Q: What does PBE give for a two-dimensional (2D) nanosheet of ordered InTe0.5S0.5?
A: The alloy formation energy referenced to the corresponding InS and InTe sheets is 4.995 meV per atom.